{"compound": "gas-phase oxidative addition of CH3OH to Co(CH2CHCH2)(CO)2 to form CoH(CH2CHCH2)(CH3O)(CO)2", "method": "transition-state theory with Eckart tunneling on ωB97M-V//ωB97X-D3(BJ)", "remark": "this method missed its lab check on rates; may be far slower at low pressure", "log10 of the per-collision reaction probability at 100 °C in the high-pressure limit": -23.9, "log10 of the per-collision reaction probability at 200 °C in the high-pressure limit": -20.1, "log10 of the per-collision reaction probability at 300 °C in the high-pressure limit": -17.6, "log10 of the per-collision reaction probability at 400 °C in the high-pressure limit": -15.7}
{"compound": "the gas-phase protolysis GeClI3 + HI → GeI4 + HCl", "method": "transition-state theory with Eckart tunneling on ωB97M-V//ωB97X-D3(BJ)", "remark": "this method missed its lab check on rates", "log10 of the per-collision reaction probability at 100 °C in the high-pressure limit": -24.8, "log10 of the per-collision reaction probability at 200 °C in the high-pressure limit": -20.4, "log10 of the per-collision reaction probability at 300 °C in the high-pressure limit": -17.6, "log10 of the per-collision reaction probability at 400 °C in the high-pressure limit": -15.5}
{"compound": "gas-phase oxidative addition Ru(CH3)Cp(CO) + H2O → RuH(CH3)Cp(OH)(CO)", "method": "transition-state theory with Eckart tunneling on ωB97M-V//ωB97X-D3(BJ)", "remark": "this method missed its lab check on rates; may be far slower at low pressure", "log10 of the per-collision reaction probability at 100 °C in the high-pressure limit": -11.7, "log10 of the per-collision reaction probability at 200 °C in the high-pressure limit": -10.3, "log10 of the per-collision reaction probability at 300 °C in the high-pressure limit": -9.3, "log10 of the per-collision reaction probability at 400 °C in the high-pressure limit": -8.6}
{"compound": "TaH2I3 + H2 → TaH3I2 + HI (gas-phase protonolysis)", "method": "transition-state theory with Eckart tunneling on ωB97M-V//ωB97X-D3(BJ)", "remark": "this method missed its lab check on rates", "log10 of the per-collision reaction probability at 100 °C in the high-pressure limit": -21.0, "log10 of the per-collision reaction probability at 200 °C in the high-pressure limit": -17.1, "log10 of the per-collision reaction probability at 300 °C in the high-pressure limit": -14.6, "log10 of the per-collision reaction probability at 400 °C in the high-pressure limit": -12.8}
{"compound": "the gas-phase reaction Hf(CH3O)(MeCp)2(CH3) + SiH3NHSiH3 → Hf(N(SiH3)2)(CH3O)(MeCp)2 + CH4", "system": "second reactant: a molecular model of an imide bridge; surface modeled: silicon nitride", "method": "transition-state theory with Eckart tunneling on ωB97M-V//ωB97X-D3(BJ)", "remark": "not checked against measurements", "log10 of the per-collision reaction probability at 100 °C in the high-pressure limit": -18.2, "log10 of the per-collision reaction probability at 200 °C in the high-pressure limit": -16.0, "log10 of the per-collision reaction probability at 300 °C in the high-pressure limit": -14.5, "log10 of the per-collision reaction probability at 400 °C in the high-pressure limit": -13.4}
{"compound": "SiH3Br + H2 → SiH4 + HBr (gas-phase protonolysis)", "method": "transition-state theory with Eckart tunneling on ωB97M-V//ωB97X-D3(BJ)", "remark": "this method missed its lab check on rates", "log10 of the per-collision reaction probability at 100 °C in the high-pressure limit": -34.0, "log10 of the per-collision reaction probability at 200 °C in the high-pressure limit": -27.4, "log10 of the per-collision reaction probability at 300 °C in the high-pressure limit": -23.1, "log10 of the per-collision reaction probability at 400 °C in the high-pressure limit": -20.1}
{"compound": "gas-phase protolysis Mo(N(CH3)2)4 + CH3CH(CH3)OH → Mo(CH3CH(CH3)O)(N(CH3)2)3 + HN(CH3)2", "method": "transition-state theory with Eckart tunneling on ωB97M-V//ωB97X-D3(BJ)", "remark": "this method missed its lab check on rates", "log10 of the per-collision reaction probability at 100 °C in the high-pressure limit": -8.0, "log10 of the per-collision reaction probability at 200 °C in the high-pressure limit": -7.7, "log10 of the per-collision reaction probability at 300 °C in the high-pressure limit": -7.5, "log10 of the per-collision reaction probability at 400 °C in the high-pressure limit": -7.3}
{"compound": "gas-phase ligand-exchange reaction HfI4 + In(CH3)3 → Hf(CH3)I3 + In(CH3)2I", "method": "transition-state theory with Eckart tunneling on ωB97M-V//ωB97X-D3(BJ)", "remark": "not checked against measurements; overstated, as the saddle lies below the reactants", "log10 of the per-collision reaction probability at 100 °C in the high-pressure limit": -3.5, "log10 of the per-collision reaction probability at 200 °C in the high-pressure limit": -4.0, "log10 of the per-collision reaction probability at 300 °C in the high-pressure limit": -4.3, "log10 of the per-collision reaction probability at 400 °C in the high-pressure limit": -4.5}
{"compound": "the gas-phase protolysis Rh(CH2CHCH2)(CO)2 + CH3CH2OH → Rh(CH3CH2O)(CO)2 + CH3CHCH2", "method": "transition-state theory with Eckart tunneling on ωB97M-V//ωB97X-D3(BJ)", "remark": "this method missed its lab check on rates", "log10 of the per-collision reaction probability at 100 °C in the high-pressure limit": -14.4, "log10 of the per-collision reaction probability at 200 °C in the high-pressure limit": -12.6, "log10 of the per-collision reaction probability at 300 °C in the high-pressure limit": -11.5, "log10 of the per-collision reaction probability at 400 °C in the high-pressure limit": -10.6}
{"compound": "gas-phase silylation reaction HfCl4 + Si2Cl6 → Hf(SiCl3)Cl3 + SiCl4", "method": "transition-state theory with Eckart tunneling on ωB97M-V//ωB97X-D3(BJ)", "remark": "not checked against measurements", "log10 of the per-collision reaction probability at 100 °C in the high-pressure limit": -31.2, "log10 of the per-collision reaction probability at 200 °C in the high-pressure limit": -25.8, "log10 of the per-collision reaction probability at 300 °C in the high-pressure limit": -22.3, "log10 of the per-collision reaction probability at 400 °C in the high-pressure limit": -19.8}
{"compound": "gas-phase abstraction Cu(hfac)(cod) + H → Cu(cyclo[CH2CH2CHCHCH2CHCHCH])(hfac) + H2", "system": "cod: 1,5-cyclooctadiene, hfac: hexafluoroacetylacetonate", "method": "transition-state theory with Eckart tunneling on ωB97M-V//ωB97X-D3(BJ)", "remark": "not checked against measurements", "log10 of the per-collision reaction probability at 100 °C in the high-pressure limit": -4.8, "log10 of the per-collision reaction probability at 200 °C in the high-pressure limit": -4.3, "log10 of the per-collision reaction probability at 300 °C in the high-pressure limit": -3.9, "log10 of the per-collision reaction probability at 400 °C in the high-pressure limit": -3.7}
{"compound": "the gas-phase ligand exchange SiH3OCH3 + AlH3 → SiH4 + AlH2(CH3O)", "method": "transition-state theory with Eckart tunneling on ωB97M-V//ωB97X-D3(BJ)", "remark": "not checked against measurements; overstated, as the saddle lies below the reactants", "log10 of the per-collision reaction probability at 100 °C in the high-pressure limit": 0.0, "log10 of the per-collision reaction probability at 200 °C in the high-pressure limit": -0.3, "log10 of the per-collision reaction probability at 300 °C in the high-pressure limit": -0.8, "log10 of the per-collision reaction probability at 400 °C in the high-pressure limit": -1.3}